According to HSE06 ΔSCF on r²SCAN+rVV10 geometries, an N atom (in C10H31N5Ta, which has no bond to the surface; bonded to 2 C and Ta; one of 4 alike) of reacted Ta(NMe2)5 (turned into C10H31N5Ta (with H from the slab, with no bond to the surface)) on OH- and NH-covered beta-phase Si₃N₄(0001) (6.0 and 6.0 per nm², respectively) (coverage 0.67 per nm²) (remark: its lab check passed, but had no case like this; the surface is metastable, as it has a lower form; other products may be lower) has a binding energy Eb of the nitrogen 1s level with respect to the vacuum level of the surface without adsorbates (calibrated to one measured line) of 404.58 eV and a N 1s core-level shift with respect to the substrate line of 1.68 eV.